First-principles data

Formula & Symmetry & Functional & Highest longitudinal-optic (LO) polar mode frequency [1/cm] \\
\hline
CuC$_{2}$NH$_{2}$Br & P-1 & r2SCAN and r2SCAN+rVV10 & 3177 \\
ordered Mg$_{0.5}$Zn$_{0.5}$GeO$_{3}$ & C2/c & r2SCAN & 879 \\
germanium monosulfide & P2$_{1}$2$_{1}$2$_{1}$ & r2SCAN & 333 \\
Ca2VO3(AsO4) & Cm & r2SCAN & 992 \\
AgMg2InSe4 & I-42m & r2SCAN and r2SCAN+rVV10 & 317 \\
Sr$_{2}$FeO$_{3}$ (strontium iron oxide) & Immm & r2SCAN+U and HSE06 & 658 \\
Mg$_{2}$TaN$_{3}$ (magnesium tantalum nitride) & C2/c & r2SCAN & 854 \\
Ba2BiAlTe5 & Cmc21 & r2SCAN and r2SCAN+rVV10 & 342 \\